First-principles data

We ran SG4 on monoclinic C2H3AgClN (space group P2_1/m) (at p = 3 GPa) and found that its average electron effective mass is 1.75 m₀.

We ran r²SCAN+D3(BJ) on orthorhombic CBr3F (space group Pnma) (remark: doubtful) and found that its average electron effective mass is 1.52 m₀.